Computed values

When neutral Zn_Hf in HfAuZn4 (P6/mmm) (36-atom cell, from the pure elements) is calculated with DFT (PBEsol), the defect formation energy is 1.6 eV.
We ran HSE06 hybrid DFT on a neutral Al vacancy (site 1 of 9) in Pt4NiCuAl9 (Cm) (45-atom cell, from the pure elements) (remark: doubtful: it includes the strain energy of another functional's geometry) and found that its defect formation energy is 1.5 eV.
We ran r2SCAN meta-GGA on neutral Vac_La (11-fold site) in La2AgGa2 (C2/m) (30-atom cell, from the pure elements) and found that its defect formation energy is 3.1 eV.
We ran SevenNet-0 (machine-learned potential) on neutral Ti_Ni (13-fold site) in Ti3Co4Ni2Al3 (P4mm) (48-atom cell, from the pure elements) and found that its defect formation energy is 1.1 eV.
When neutral Vac_C (site 3 of 4) in Ta6WC7 (C2/m) (56-atom cell, from the pure elements) is calculated with DFT (PBEsol) (remark: doubtful), the defect formation energy is 0.2 eV.
When neutral H_i in Cd2Zn2SSe3 (P3m1) (32-atom cell, from the pure elements) is calculated with HSE06 hybrid DFT (remark: doubtful: it includes the strain energy of another functional's geometry), the defect formation energy is 2.6 eV.
We ran WC on a neutral Al vacancy (next to 8 Al and 1 Fe) in LaFeAl11 (P-1) (26-atom cell, from the pure elements) (remark: doubtful: it includes the strain energy of another functional's geometry) and found that its defect formation energy is 0.8 eV.
We ran rMS-RPBEl on neutral Vac_Nb in Sr3HfNb2O9 (P4/mmm) (30-atom cell, from the pure elements) (remark: doubtful: it includes the strain energy of another functional's geometry) and found that its defect formation energy is 5.0 eV.